At the r²SCAN+SOC level, the (100) surface of Ca3Pd2Au7 (C2/m) (9.0 Å film) (remark: doubtful: it includes the strain energy of another functional's geometry) shows a γ_surf of 0.99 J/m².